TlI5 in P-1, no. 2 by r²SCAN → electronic permittivity 8.45
ZnIn2Br4 in P2_1, no. 4 by r2SCAN+rVV10 → density 4.62 g/cm³, energy above competing phases 9 meV/atom, cohesive energy 2.69 eV/atom